Computed values

[r2SCAN+rVV10] H-terminated Ge(110) (one H per surface Ge atom), etch step (*Ge)(*GeH)2Ge• + CH2F2(g) → (*Ge)(*GeH)2GeF + CH2F(g) (the dangling bond taking F from CH2F2), 1.36 nm² cell: new Ge-F bond length in the product = 1.78 Å
[r2SCAN+rVV10] hydrogen-passivated Si0.5Ge0.5(100)-2×1 surface with a single H bonded to every dimer atom, etch step (*Ge)(*Si)(*SiH)GeF + HF(g) + H2O(g) → (*Ge)(*Si)GeF2 + *SiH2 + H2O(g) (HF breaking the Ge-Si dimer bond, with H2O as the proton's relay), at the Ge that starts bonded to F at 1.77, Si at 2.40, Si at 2.46 and Ge at 2.44 Å, whose 2.46 Å bond breaks, 1.22 nm² cell (remark: one random arrangement of the alloy): new Ge-F bond length in the product = 1.75 Å, new Si-H bond length in the product = 1.48 Å